Crystal & Space group & Case & Method & Valence band maximum below the vacuum level [eV] \\
\hline
LiSr$_3$SbO$_6$ & R$\bar{3}$c & (01$\bar{1}$2)-oriented surface, a half-occupied layer of LiSr termination above O, from the bulk band edges & HSE06 & 4.36 \\
BiCuO$_2$ & C2/m & (111)-oriented surface, O termination above O and Bi$_2$Cu$_2$, from the bulk band edges & HSE06 & 5.36 \\
Mg4CdTe5 & P3m1 & (11-20) surface, ending in Mg4CdTe5 over Mg4CdTe5, from the bulk band edges & HSE06 & 5.98 \\
MgTa$_2$N$_4$ & Cmcm & (130)-oriented surface, N termination above Mg, from the bulk band edges & r2SCAN & 4.86 \\